Simulation summary

orthorhombic SrCu3 (space group Pmmn) was studied in r2SCAN, where its mean Bader basin volume (Sr) equals 21.1 Å³ and its mean Bader basin volume (Cu) equals 19.1 Å³.
hexagonal Rb2LaF6 (space group P-62m) was studied in r2SCAN, where its mean Bader basin volume (Rb) equals 24.5 Å³, its mean Bader basin volume (La) equals 17.2 Å³ and its mean Bader basin volume (F) equals 15.8 Å³.
tetragonal Ba2Ta5O9 (space group P4/mmm) was studied in r2SCAN, where its mean Bader basin volume (Ba) equals 21.5 Å³, its mean Bader basin volume (Ta) equals 12.0 Å³ and its mean Bader basin volume (O) equals 12.1 Å³.
Na3CoH6 (space group Pnma) was studied in r2SCAN, where its mean Bader basin volume (Na) equals 9.6 Å³, its mean Bader basin volume (Co) equals 11.8 Å³ and its mean Bader basin volume (H) equals 10.8 Å³.